Computed values

In4BrCl3 (Cm) | PBEsol | mean nearest-neighbour (NN) distance of chlorine for a coordination number of 5 3.075 angstrom | mean nearest-neighbour (NN) distance of bromine for a coordination number of 5 3.100 angstrom